Simulation summary

According to HSE06, Sn at the Hf position next to Ti at the Hf position in m-HfO2 (charge +1, spin 1/2, about C1 symmetry, nucleus: Sn with 7 O at 2.03 to 2.37 Å, part of the defect, 2.27 Å from the atom with the most spin) has an atomic spin population (Voronoi partitioning) of -0.004 electrons, a s-orbital spin population in the atom's PAW sphere of -0.002 electrons, a p-projected spin magnetization within the atom's PAW sphere of -0.004 electrons and a d-projected spin magnetization within the atom's PAW sphere of -0.002 electrons.